DFT results

α-cristobalite germanium dioxide(001) slab, film 9.1 angstroms in thickness by DFT (PBE) -> average nearest-neighbor distance ⟨dNN⟩ 1.735 angstrom, vertical distance between the film's topmost and bottommost nuclei 8.686 angstrom, minimum interatomic distance 1.639 angstrom
antimony trisulfide (R3̄m), 2D slab, 3-layer slab by PBE+D3(BJ) -> calculated band gap 0.38 eV [experimental value: bulk Sb2S3 (orthorhombic): band gap 1.7 eV (0 K, approximate)]
anatase titanium dioxide, substitutional antimony impurity at the titanium site, dopant: Sb, 10% by DFT (PBEsol) -> calculated maximum gap around the Fermi energy 2.414 eV, calculated energy of the lowest unoccupied state relative to the highest occupied state 0.000 eV [experimental value: undoped TiO2 (anatase, I41/amd): band gap 3.26 eV]
LaCu₂Ge₂ (I4/mmm), substitutional silicon impurity at the germanium site, dopant: Si, 25% by r2SCAN+SOC -> density of states N(E) averaged over approximately EF ± 0.4 eV 0.271 states/eV per atom